DFT results

crystal & symmetry & system & method & result \\
\hline
NaLi2Sn2 & I4/mmm & - & DFT (r2SCAN) & magnetic moment 0.00 μB/atom \\
Li2ZnGe3 & Pna21 & compare: mixture & RPBE against the same mixture & energy in RPBE above the mixture of its competing phases 36 meV per atom \\
BiCl$_{3}$ (bismuth chloride) & Immm & - & hybrid DFT (HSE06) & calculated least direct gap 2.96 eV \\
BaPtIn$_{2}$ & Cmcm & - & DFT (PBE) & density 8.47 g/cm³; energy above competing phases -36 meV/atom; cohesive energy 3.66 eV/atom; states at Fermi level 0.45 per eV per atom \\